Calculated properties

LiHfRhSi (space group F-43m) / r²SCAN (remark: doubtful) / hole conductivity effective mass (directional harmonic mean) 0.616 m_0
Mo₃Te₂SSe₃ (space group Cm, #8) / r²SCAN+SOC / hole conductivity effective mass (directional harmonic mean) 1.100 m_0
Al4NAs2P (space group I-4) / HSE (remark: doubtful) / hole conductivity effective mass (directional harmonic mean) 1.107 m_0
ordered AgGaSe₀.₅Te₁.₅ (space group C2, #5) / GGA-PBEsol (remark: doubtful: the gap is so narrow that the bands may be inverted) / hole conductivity effective mass (directional harmonic mean) 0.075 m_0
InLuLaF₇ (space group Amm2, #38) / GGA-PBEsol / hole conductivity effective mass (directional harmonic mean) 4.687 m_0
As₄Se₃SBr₄ (space group Cm, #8) / DFT-LDA / hole conductivity effective mass (directional harmonic mean) 0.983 m_0 / energy of mixing ΔE_mix (reference states: AsSeBr and AsSBr, both in space group P21/m) 0.934 meV atom⁻¹
GaAl4As5 (space group Cm) / GGA-PBEsol / hole conductivity effective mass (directional harmonic mean) 0.204 m_0
Sc2ZnGeO6 (space group R3) / GGA-PBEsol / hole conductivity effective mass (directional harmonic mean) 1.510 m_0 / G_Hill 65.40 GPa / Young's modulus (Voigt–Reuss–Hill average) 171.7 GPa / second-order elastic constant C11 293.6 GPa / second-order elastic constant C12 151.5 GPa